Computed values

cubic NbCd<sub>3</sub>(111) surface (Pm-3m), 12.2 Å thick film; BLYP; density of states within about 0.2 eV of the Fermi level 1.048 states/eV per atom
cubic iron (Fe) (Fm-3m); DFT-PBE (remark: doubtful); density of states within about 0.2 eV of the Fermi level 1.606 states/eV per atom; mean Fermi velocity 3.769 10⁵ m/s
tetragonal NbSiAs(100) surface (P4/nmm), 8.7 Å thick film; DFT-r2SCAN; density of states within about 0.2 eV of the Fermi level 0.427 states/eV per atom
1T-platinum ditelluride; DFT-PBEsol; density of states within about 0.2 eV of the Fermi level 0.406 states/eV per atom
tetragonal CuNi(110) surface (P4/mmm), 7.0 Å thick film; DFT-PBEsol; density of states within about 0.2 eV of the Fermi level 1.148 states/eV per atom; spin polarisation near the Fermi level -65.52 %; largest spin moment on one atom 0.760 μB
tetragonal BaCuNiAs<sub>2</sub> (I-4m2); DFT (LDA); density of states within about 0.2 eV of the Fermi level 0.589 states/eV per atom
orthorhombic TiVSi<sub>2</sub> (Immm); RPBE; density of states within about 0.2 eV of the Fermi level 0.619 states/eV per atom; mean Fermi velocity 4.170 10⁵ m/s
cubic CoCuAl(110) surface (F-43m), 3.9 Å thick film; DFT-PBE; density of states within about 0.2 eV of the Fermi level 0.970 states/eV per atom; spin polarisation near the Fermi level -53.80 %; largest spin moment on one atom 0.878 μB
orthorhombic Mo<sub>2</sub>GeSi<sub>3</sub>(010) surface (Amm2), 9.1 Å thick film; DFT-PBEsol; density of states within about 0.2 eV of the Fermi level 0.473 states/eV per atom
monoclinic CoAl<sub>6</sub>(001) surface (C2/m), 6.3 Å thick film; optB88-vdW; density of states within about 0.2 eV of the Fermi level 0.531 states/eV per atom
orthorhombic perovskite calcium ruthenium trioxide(100) surface, 11.1 Å thick film; DFT-r2SCAN; density of states within about 0.2 eV of the Fermi level 0.199 states/eV per atom; spin polarisation near the Fermi level -99.69 %; largest spin moment on one atom 1.097 μB
hexagonal HfWN<sub>2</sub>(11-20) surface (P-6m2), 8.8 Å thick film; DFT-PBEsol; density of states within about 0.2 eV of the Fermi level 0.468 states/eV per atom
tetragonal CaAg<sub>2</sub>P<sub>2</sub>(100) surface (I4/mmm), 6.3 Å thick film; DFT-PBE (remark: doubtful); density of states within about 0.2 eV of the Fermi level 0.495 states/eV per atom
AgCuAl2 (Pmmm), (110) surface, 6.1 Å film; DFT-PBEsol; density of states within about 0.2 eV of the Fermi level 0.356 states/eV per atom
trigonal CoPdNi (P3m1); DFT-PBEsol; density of states within about 0.2 eV of the Fermi level 1.210 states/eV per atom; mean Fermi velocity 3.052 10⁵ m/s; spin polarisation near the Fermi level -71.56 %; shear modulus (Hill average) 95.62 GPa; Young's modulus (Hill average) 249.9 GPa; elastic constant C11 368.4 GPa
tetragonal PtPdSi (I-4m2); DFT-PBE; density of states within about 0.2 eV of the Fermi level 0.453 states/eV per atom; mean Fermi velocity 6.534 10⁵ m/s
C40 TaSi2 (P6422); DFT-PBEsol; density of states within about 0.2 eV of the Fermi level 0.367 states/eV per atom
PdAu, (11-20) film, about 8 Å thick ({110} on the underlying cubic axes), with Pt for the outermost Pd; DFT (LDA); density of states within about 0.2 eV of the Fermi level 1.073 states/eV per atom
orthorhombic zirconium cobalt hydride (ZrCoH<sub>3</sub>) (Cmcm); DFT-PBE; density of states within about 0.2 eV of the Fermi level 0.375 states/eV per atom; spin polarisation near the Fermi level 2.19 %; largest spin moment on one atom 0.631 μB
tetragonal tungsten disilicide(001) surface (I4/mmm), 3.9 Å thick film; rev-vdW-DF2; density of states within about 0.2 eV of the Fermi level 1.090 states/eV per atom
B1 indium nitride(001) surface, 11.6 Å thick film; DFT-PBEsol (remark: doubtful); density of states within about 0.2 eV of the Fermi level 0.076 states/eV per atom
CdI2-type cobalt dioxide, two-dimensional (2D) nanosheet, 1L nanosheet; vdW-DF-cx; density of states within about 0.2 eV of the Fermi level 0.840 states/eV per atom; spin polarisation near the Fermi level -54.02 %; largest spin moment on one atom 0.663 μB
orthorhombic molybdenum diphosphide (MoP<sub>2</sub>) (Cmc2<sub>1</sub>), (010) slab, 16.7 Å thick film; DFT-PBEsol; density of states within about 0.2 eV of the Fermi level 0.244 states/eV per atom
β-strontium disilicide(110) surface, 7.9 Å thick film; PBE+D4; density of states within about 0.2 eV of the Fermi level 0.489 states/eV per atom
TaMo3Se8 (Cm), sheet, 2 layers; r2SCAN+SOC; density of states within about 0.2 eV of the Fermi level 0.322 states/eV per atom
orthorhombic TaNbAsP(010) surface (Imm2), 5.1 Å thick film; DFT-r2SCAN; density of states within about 0.2 eV of the Fermi level 0.887 states/eV per atom
SbVSe4 (P2/m), sheet, 2 layers; DFT (LDA) (remark: doubtful: the cells may differ in a second way, such as a distortion that only some of them made, so their differences needn't come from the stated change); density of states within about 0.2 eV of the Fermi level 0.364 states/eV per atom; largest spin moment on one atom 0.000 μB
CoNiSi2 (P21), (001) surface, 4.4 Å film; revPBE; density of states within about 0.2 eV of the Fermi level 0.546 states/eV per atom
TiHfCN (R3m), (11-20) surface, 7.8 Å film; DFT-PBEsol; density of states within about 0.2 eV of the Fermi level 0.277 states/eV per atom
hexagonal close-packed lead(10-10) surface, 9.0 Å thick film; DFT (LDA); density of states within about 0.2 eV of the Fermi level 0.584 states/eV per atom
B11 ZrAg(001) surface (P4/nmm), 19.6 Å thick film; DFT-r2SCAN; density of states within about 0.2 eV of the Fermi level 0.875 states/eV per atom
trigonal Al<sub>2</sub>Cu(10-10) surface (P-3m1), 7.5 Å thick film; DFT-PBEsol; density of states within about 0.2 eV of the Fermi level 0.336 states/eV per atom